{"compound": "complex of one oxygen vacancy and 2 hydrogen atoms near the interface of amorphous SiO₂ on single-layer MoS₂", "system": "1.8 Å into the amorphous SiO2 from interface 1", "method": "r²SCAN+rVV10", "remark": "one site in one model; one charge is only metastable; the passivant doesn't stay bonded at the defect; the same calculation in HSE06 missed its lab check", "CTL (+2/0) referenced to the VBM of single-layer MoS₂ [eV]": -1.29}
{"compound": "complex of one sulfur vacancy and 2 fluorine atoms near the interface of amorphous HfO₂ on single-layer MoS₂", "system": "1.5 Å into the monolayer MoS2 from interface 1", "method": "HSE06+D3(BJ)", "remark": "one site in one model; a metastable level; the defect moves or rebonds away from this site; includes a wider rearrangement of the stack; involves a charge at which the stack's own anions bond to each other; this method missed its lab check", "CTL (+2/+1) referenced to the VBM of single-layer MoS₂ [eV]": 1.22}